Task: estimate the r2SCAN+rVV10, harmonic result for Cd₂CuGaTe₄ (space group I-42m, no. 121).
Answer: top of the phonon spectrum by r2SCAN 204 cm⁻¹, most imaginary phonon (negative, or 0 if there is none) by r2SCAN 0 cm⁻¹, lowest optical phonon at Γ (negative if imaginary) by r2SCAN 43 cm⁻¹, mean frequency of Cu's vibrations by r2SCAN 117 cm⁻¹, root-mean-square displacement of Cu along one axis at 0 K by r2SCAN 0.0543 Å and mean force constant of Cu by r2SCAN with dispersion forces 59 N/m